compound & symmetry & system & functional & remark & result \\
\hline
Ni$_{4}$Bi$_{3}$Sb & P$\bar{6}$m2, hexagonal & - & MACE-MPA-0 (machine-learned potential) & without LO-TO splitting & highest phonon wavenumber at q = 0 (without LO–TO splitting) 208 cm⁻¹ \\
PdO8ICl & R3 & on the lattice of NiO8ICl & rVV10 & doubtful & mean density of states in a window of roughly ±0.4 eV centred on E$_{F}$ 0.468 states/eV per atom \\
α-quartz silica & - & - & rigid-ion Morse (force field) & - & ΔE relative to P41212 -58.11 meV per atom \\
Hf$_{3}$RuNi$_{2}$Ge$_{3}$ & Amm2, orthorhombic & - & GGA-PBE & - & lattice parameter a 3.834 Å; unit-cell parameter b 11.28 Å; lattice parameter c 6.575 Å \\
SrFe$_{2}$ZrO$_{6}$ & R32, rhombohedral & - & GGA-PBE & - & net magnetization 0.00 μ_B/atom \\
TiWRu$_{2}$ & P4/mmm, tetragonal & - & GGA-PBEsol & - & V/N 14.3 Å³ per atom \\
InGaNSb & Pmm2, orthorhombic & - & r2SCAN meta-GGA & doubtful: it includes the strain energy of another functional's geometry & formation energy 0.03 eV/atom \\
CdPbTe$_{2}$ & P$\bar{4}$m2, tetragonal & - & GGA-PBE & - & V/N 42.5 Å³ per atom \\